{"formula": "LaCr3Sn", "sg": "P4/nmm", "xc": "r2SCAN", "maximum local magnetic moment [μB]": 3.13, "μ0M [T]": 0.34, "magnitude of the spin polarisation P at the Fermi energy [%]": 26}
{"formula": "CaAgCuCl₄", "sg": "Pnma", "xc": "r2SCAN", "ρ [g/cm^3]": 3.36, "energy above the convex hull of competing phases [meV atom⁻¹]": 49, "atomisation energy per atom [eV per atom]": 3.49}
{"formula": "ScMnNi4", "sg": "F-43m", "xc": "r2SCAN", "formation energy [eV per atom]": -0.38}
{"formula": "Cu₂SiO₃(SeO₃)", "sg": "P1̄", "xc": "r²SCAN+rVV10", "remark": "the magnetic order is undecided", "maximum local magnetic moment [μB]": 0.68, "μ0M [T]": 0.00, "FM stabilisation energy against the most favourable competing order [meV per magnetic atom]": -24}
{"formula": "BaV3NS4", "sg": "P21/m", "case": "no spin", "xc": "r2SCAN", "formation energy [eV per atom]": -1.33}
{"formula": "La2Fe4Ge3Si", "sg": "Amm2", "case": "double counting: fixed, bands: pbesol, kelvin: 600", "xc": "PBEsol+DMFT at 600 K with a fixed double counting, paramagnetic", "band gap of the paramagnetic state from DMFT [eV]": 0.0, "DMFT mass enhancement": 3.04, "DMFT electronic specific heat coefficient per formula unit [mJ/(mol K²)]": 99.4, "maximum persistent local moment μ_loc (one Cartesian component, paramagnetic DMFT) [μB]": 1.53, "largest DMFT instantaneous local moment m_inst along the spin quantisation axis [μB]": 2.24}
{"formula": "Hf₅B₂", "sg": "I4/mmm", "xc": "r2SCAN", "ρ [g/cm^3]": 11.98, "energy above the convex hull of competing phases [meV atom⁻¹]": 174, "atomisation energy per atom [eV per atom]": 6.60, "total density of states (TDOS) at EF [per eV per atom]": 0.85}
{"formula": "MgWMo₂Se₆", "sg": "P1̄", "case": "NM calculation", "xc": "r²SCAN+rVV10", "volume [Å³ per atom]": 20.6}
{"formula": "KNb₆Te₈", "sg": "P3̄", "xc": "r²SCAN+rVV10", "incompressibility [GPa]": 72}
{"formula": "Cu₃MnTc₄O₁₂", "sg": "Im3̄", "xc": "r²SCAN+U+rVV10", "magnetic moment [μB/atom]": 0.00}
{"formula": "Ga₃Se₄", "sg": "P1̄", "xc": "r²SCAN+rVV10", "ρ [g/cm^3]": 5.01, "energy above the convex hull of competing phases [meV atom⁻¹]": 31, "atomisation energy per atom [eV per atom]": 3.50}
{"formula": "ZrTaV2Se6", "sg": "P63", "xc": "r²SCAN+rVV10", "volume [Å³ per atom]": 20.9}
{"formula": "Cr₂Mo₂Te₅", "sg": "C2/m", "xc": "r²SCAN+rVV10", "formation energy [eV per atom]": -0.18}
{"formula": "PrZn₃MnN₄", "sg": "P4̄2m", "xc": "r2SCAN", "volume [Å³ per atom]": 14.1}
{"formula": "RbNbO3", "sg": "Cc", "xc": "HSE06", "theoretical bandgap [eV]": 4.70}
{"formula": "LiBa₃RuNb₄O₁₅(101) surface", "sg": "P1̄", "xc": "r2SCAN", "remark": "may be polar", "surface energy [J/m²]": 0.90}
{"formula": "CuMnCrO₄", "sg": "Imma", "xc": "r²SCAN+rVV10", "shear modulus G [GPa]": 66, "E-modulus [GPa]": 177}
{"formula": "Pd₄Zn₃", "sg": "R3̄", "xc": "r2SCAN", "volume [Å³ per atom]": 14.1}
{"formula": "MgW₂CoP₄", "sg": "R3̄m", "xc": "r²SCAN+rVV10", "ρ [g/cm^3]": 8.20, "energy above the convex hull of competing phases [meV atom⁻¹]": 51, "atomisation energy per atom [eV per atom]": 5.23, "total density of states (TDOS) at EF [per eV per atom]": 0.41}
{"formula": "wurtzite LaN", "sg": "P63mc", "xc": "r2SCAN", "ρ [g/cm^3]": 5.79, "atomisation energy per atom [eV per atom]": 5.86, "experimental value": "LaN (Fm-3m): cohesive energy = 289 kcal/mol (six-coordinate structure); LaN (cubic, Fm-3m): density = 6.85 g/cm³ (theoretical density)"}
{"formula": "La₃Ni₂IrO₉", "sg": "C2/c", "xc": "r²SCAN+U", "ρ [g/cm^3]": 7.82, "energy above the convex hull of competing phases [meV atom⁻¹]": 5}
{"formula": "Sr2Y2O5", "sg": "Pbam", "xc": "r2SCAN", "volume [Å³ per atom]": 15.5}
{"formula": "VZn₂", "sg": "I4/mmm", "xc": "r2SCAN", "ρ [g/cm^3]": 7.28, "atomisation energy per atom [eV per atom]": 2.66, "total density of states (TDOS) at EF [per eV per atom]": 0.309}
{"formula": "HfMo₂Mn", "sg": "P4/nmm", "xc": "r2SCAN", "magnetic moment [μB/atom]": 0.00}